Simulation summary

formula, case, functional, remark, "E_th (thermochemical, 0 K) [eV]"
the gas-phase dissociative electron attachment e⁻ + PH2(CF3) → PH(CF3) + H⁻, -, B2GP-PLYP-D3(BJ)//ωB97X-D3(BJ), not checked against measurements, 2.90
gas-phase electron-impact dissociative ionization Mo(O)H + e⁻ → H⁺ + MoO + 2e⁻, -, PBE0-D3(BJ)//ωB97X-D3(BJ), not checked against measurements, 16.47
ion-pair production in the gas phase (e + SiH2FCl → SiH2F⁺ + Cl⁻ + e), -, PBE0-D3(BJ)//ωB97X-D3(BJ), not checked against measurements, 9.46
gas-phase dissociative electron attachment e⁻ + MoCl(OMe) → MoCl⁻ + OCH3, -, CCSD(T)//ωB97X-D3(BJ), not checked against measurements; a ground state's spin is unsure, 2.44
gas-phase dissociative ionization e⁻ + CuEt → Cu⁺ + C2H5 + 2 e⁻, -, r2SCAN-D4//ωB97X-D3(BJ), not checked against measurements, 10.48
gas-phase dissociative ionization e⁻ + SiMe2(OtBu) → SiMe(OtBu) + CH3⁺ + 2 e⁻, -, B2GP-PLYP-D3(BJ)//ωB97X-D3(BJ), not checked against measurements, 11.98
gas-phase DEA reaction e⁻ + CrH → Cr + H⁻, -, ωB97M-V//ωB97X-D3(BJ), not checked against measurements, 1.49
gas-phase dissociative electron attachment e⁻ + In(Me-amd) → In⁻ + Me-amd, "Me-amd: N,N'-dimethylacetamidinato", B2GP-PLYP-D3(BJ)//ωB97X-D3(BJ), not checked against measurements; an atom's spin-orbit lowering may be too small, 3.19
gas-phase dissociative ionization e⁻ + Mo(NtBu)H → MoH⁺ + NtBu + 2 e⁻, -, B2GP-PLYP-D3(BJ)//ωB97X-D3(BJ), not checked against measurements, 11.88
ion-pair production in the gas phase (e + RhOI → RhO⁺ + I⁻ + e), -, ωB97M-V//ωB97X-D3(BJ), not checked against measurements, 7.79
formation of the BF(NH2)⁺/NH2⁻ ion pair in electron collisions with free BF(NH2)2 molecules, -, r2SCAN-D4//ωB97X-D3(BJ), not checked against measurements, 12.06
gas-phase dissociative ionization e⁻ + InMe(NMe3) → InMe + NMe3⁺ + 2 e⁻, -, ωB97M-V//ωB97X-D3(BJ), not checked against measurements, 8.19
gas-phase dissociative electron attachment e⁻ + TiCpF → TiCp⁻ + F, -, CCSD(T)//ωB97X-D3(BJ), not checked against measurements; a ground state's spin is unsure, 6.21
reaction CHF2Cl(g) + e⁻ → CF2Cl⁺(g) + H(g) + 2e⁻, -, ωB97M-V//ωB97X-D3(BJ), -, 12.69
the gas-phase dissociative ionization e⁻ + Ag(O2CH) → Ag⁺ + O2CH + 2 e⁻, -, CCSD(T)//ωB97X-D3(BJ), not checked against measurements, 10.79
"e + MoF5(NCO) → NCO + MoF5+ + 2e (dissociative ionization, gas phase)", -, B2GP-PLYP-D3(BJ)//ωB97X-D3(BJ), not checked against measurements, 12.69